First-principles data

## otherwise clean (10-10)-oriented AlN surface, reaction Ga(C2H5)3(g) + NH2* → NH(Ga(C2H5)2)* + C2H6(g) (exchange with a surface group; the two bonds swap partners) at a surface Al atom, co-adsorbed H on an adjacent N, slab supercell with 1.23 nm² surface area per side
transition-state theory on HSE06-D3(BJ)//r2SCAN+rVV10 results
remark: not checked against measurements; crowded by its periodic images
log10 of the rate constant of crossing the barrier in s⁻¹ (from the adsorbed state, 1100 °C): 6.8
log10 of the rate constant of crossing the barrier in s⁻¹ (from the adsorbed state, 1350 °C): 7.8
log10 of the rate constant of crossing the barrier in s⁻¹ (from the adsorbed state, 1600 °C): 8.5

## α-cristobalite SiO2(101) surface with 4.9 single silanol groups/nm², reaction Mg-O-H* + SiCl4 → Mg-O-SiCl3* + HCl (next cycle's ligand exchange; following O-H* + MgCp2 → O-Mg(C5H5)* + CpH and then O-Mg(C5H5)* + H2O → O-Mg(OH)* + CpH; the grafted Mg is bonded to two O and one OH of the surface), periodic cell with a 1.63 nm² cross section
transition-state theory on r2SCAN+rVV10 results
remark: this method missed its lab check on barriers; a higher saddle may lie on the way; the products lie above the transition state; the starting surface has a lower form
log10 of the rate constant of crossing the barrier in s⁻¹ (from an intermediate, 100 °C): 8.4
log10 of the rate constant of crossing the barrier in s⁻¹ (from an intermediate, 200 °C): 9.2
log10 of the rate constant of crossing the barrier in s⁻¹ (from an intermediate, 300 °C): 9.7
log10 of the rate constant of crossing the barrier in s⁻¹ (from an intermediate, 400 °C): 10.0

## beta-Si3N4 (0001) surface, 6.0 NH2/nm² + 6.0 NH/nm², reaction N-H* + Cu(dmap)2 → N-Cu(dmap)* + Hdmap (first ligand exchange; dmap = 1-dimethylamino-2-propoxo), 1.50 nm² slab cell
transition-state theory on HSE06-D3(BJ)//r2SCAN+rVV10 with a ωB97M-V cluster correction results
remark: r2SCAN+rVV10 missed its lab check on barriers; the products lie above the transition state
log10 of the rate constant of crossing the barrier in s⁻¹ (from the adsorbed state, 100 °C): 1.0
log10 of the rate constant of crossing the barrier in s⁻¹ (from the adsorbed state, 200 °C): 3.5
log10 of the rate constant of crossing the barrier in s⁻¹ (from the adsorbed state, 300 °C): 5.1
log10 of the rate constant of crossing the barrier in s⁻¹ (from the adsorbed state, 400 °C): 6.2

## bare Cu(100) surface, reaction H2O → OH* + H* (dissociative adsorption), 1.01 nm² slab cell
transition-state theory on rev-vdW-DF2//r2SCAN+rVV10 results
remark: r2SCAN+rVV10 missed its lab check on barriers
log10 of the rate constant of crossing the barrier in s⁻¹ (from the adsorbed state, 300 °C): 5.3
log10 of the rate constant of crossing the barrier in s⁻¹ (from the adsorbed state, 400 °C): 6.2